DFT results

At the SevenNet-0 (machine-learned potential) level, an ordered Hf0.5Ti0.5Si(010) slab (Pmc2_1) (d_slab = 15.4 Å) shows a surface energy per unit area of 2.12 J/m².

At the GGA-PBE level, a substitutional Ga impurity at the Ge site (Ga_Ge) in a sheet of GeTe (25% Ga substitution) (remark: doubtful) shows an E_vac − EF of 4.20 eV.

According to SevenNet-0 (machine-learned potential), Hf2Ni2PbSi (P-4m2) has an E_mix (ref. HfNiSi and HfNiPb, both F-43m) of 31.08 meV atom⁻¹.

At the HSE06@PBE level, a wurtzite-derived ZnSiN2(100) slab (d_slab = 5.2 Å) shows a VBM depth below vacuum of 6.53 eV.

At the r²SCAN level, Sc6YGaN8 (P-1) (remark: doubtful) shows a conduction-band effective mass of 0.30 mₑ.

According to GGA-PBE, an ordered W0.5Mo0.5N(10-10) slab (P-3m1) (d_slab = 9.8 Å) has a D(E) averaged from about 0.2 eV below to about 0.2 eV above EF of 0.453 states/eV per atom.

According to GGA-PBEsol, a substitutional Ti impurity at the Ga site (Ti_Ga) in K2NaGaAs2 (C2/c) (substituted fraction x = 1/4) (remark: doubtful: the moment doesn't fit the electron count, so bands are partly filled on this k-mesh) has a total spin magnetic moment of the cell of 0.886 μ_B and a largest on-site spin moment of 0.368 μ_B.

According to rSCAN, the (010) surface of Hg2ZnTe3 (Imm2) (6.9 Å film) has an electron affinity of 3.99 eV.

At the GGA-PBEsol level, F substituting for N (site 1 of 3) in Ti6CN5 (P-1) (1 in 10) shows a ΔE_sub of -0.04 eV.

According to GGA-PBEsol, an alpha-AuTi3(111) slab (d_slab = 13.9 Å) has a surface energy per unit area of 2.02 J/m².

According to GGA-PBE, MnAsO4 (Cmcm) (remark: doubtful: the average over energy may be far from the value at the Fermi level itself, and can even change the other way) has a spin polarization near the Fermi level of 95.82 %.

At the MACE-MPA-0 (machine-learned potential) level, NbVN2 (Pmm2) shows a formation enthalpy of -0.92 eV per atom.

At the GGA-PBE level, TiSiO4 (C2) (remark: doubtful) shows a direction-averaged hole mass mh (harmonic mean) of 1.729 mₑ.

According to AM05, neutral vanadium on the Nb site in TaNb2VO10 (P-4) (28-site supercell, all Δμ = 0 relative to the elemental phases) (remark: doubtful: it includes the strain energy of another functional's geometry) has a formation enthalpy of 1.81 eV.

At the GGA-PBEsol level, a CuO(101) slab (P4_2/mmc) (d_slab = 12.6 Å) shows a D(E) averaged from about 0.2 eV below to about 0.2 eV above EF of 0.590 states/eV per atom.

According to PBE+U, a sheet of CrOCl has a VBM depth below vacuum of 6.74 eV.

At the GFN1-xTB (tight binding) level, Si4GeC3 (P3m1) (remark: doubtful: the cell and its end members may not have kept one structure) shows an E_mix (ref. SiC and SiGe, both P63mc) of 183.7 meV atom⁻¹.

At the GGA-PBE level, a neutral W monovacancy (V_W) in NbW2CN2 (P-6m2) (periodic cell with 24 atoms) shows a D(E) averaged from about 0.4 eV below to about 0.4 eV above EF of 0.236 states/eV per atom.

At the GGA-PBE level, a MgPb(001) slab (C2/m) (d_slab = 10.7 Å) shows a calculated E_gap of 0.00 eV.

According to r²SCAN, InGaS2 (Pmn21) (remark: doubtful: it relaxed to a cell whose proportions differ from the given one's by over 8%) has a formation enthalpy of -0.71 eV per atom.

At the MACE-MPA-0 (machine-learned potential) level, Fe2Co2PdPtMnNi (R3m) shows a shear modulus (VRH average) of 63.47 GPa, a Hill-averaged Young's modulus of 167.4 GPa, an elastic stiffness constant C11 of 261.0 GPa, an elastic stiffness constant C12 of 102.5 GPa, an elastic stiffness constant C13 of 91.17 GPa and an elastic stiffness constant C33 of 296.5 GPa.

According to SevenNet-l3i5 (machine-learned potential), a neutral N vacancy (site 4 of 7) in Sc4In2AlN7 (R3m) (42-atom cell, from the pure elements) has a formation enthalpy of 3.72 eV.

At the r²SCAN level, ordered Si0.5Ge0.25Sn0.25 (Pmm2) shows a calculated widest gap in the density of states around EF of 0.283 eV and a calculated highest occupied to lowest unoccupied eigenvalue gap of 0.283 eV.

According to GGA-PBEsol, neutral Fe on the Li site (Fe_Li) (next to 1 As, 4 Fe and 4 P) in ordered LiFeP0.5As0.5 (Cmm2) (referenced to the elemental phases, 24 atoms per supercell, biaxial ε∥ = +1% in (110)) has a formation enthalpy of 1.43 eV.